First-principles data

Formula & Theory & Energy over the unstrained binaries [meV per cation] \\
\hline
Sn in Al38Ga8In2N48 at +0.6% strain & HSE (32% exact exchange) & 28 \\
tin in −1%-strained Al$_{24}$Ga$_{24}$N$_{48}$ & HSE (32% exact exchange) & 27 \\